DFT results

Within PBEsol+SOC, tetragonal InNdOSe2 [P4/nmm] is found to have a net magnetic moment of 0.58 μB/atom. MnCo2Sn [Fm-3m] (+3% uniaxial strain along [110], other dimensions held) was studied in DFT-LDA, where its net magnetic moment equals 1.25 μB/atom. Experiment gives unstrained MnCo2Sn (Fm-3m) a saturation moment per atom of 1.24 μB (low temperature compared to Tc, SQUID magnetometry). Hf2TiAl [Fm-3m] was studied in GGA-PBEsol, where its net magnetic moment equals 0.40 μB/atom. Within optB88-vdW, CoB [P-6m2] (on the lattice of RuB) is found to have a net magnetic moment of 0.16 μB/atom. L12 NiPt3 was studied in DFT-LDA, where its net magnetic moment equals 0.21 μB/atom. Ti4Co3Cu [Pmmm] (+3% shear strain between [100] and [010]) was studied in GGA-PBEsol, where its net magnetic moment equals 0.09 μB/atom. Within GGA-PBEsol, tetragonal Al5CoMo [P4/mmm] is found to have a net magnetic moment of 0.10 μB/atom. tetragonal PdCu5Ti2 [I4/mmm] was studied in r²SCAN, where its net magnetic moment equals 0.35 μB/atom. trigonal Mn2MoO6 [P-31m] was studied in HSE, where its net magnetic moment equals 0.89 μB/atom. Within r²SCAN, tetragonal Sn4CoMnCr6 [I4mm] (remark: doubtful) is found to have a net magnetic moment of 0.67 μB/atom. monoclinic Ti2TaCN2 [Cm] was studied in GGA-PBEsol, where its net magnetic moment equals 0.08 μB/atom. MoCl3 [R-3c] was studied in r²SCAN, where its net magnetic moment equals 0.00 μB/atom.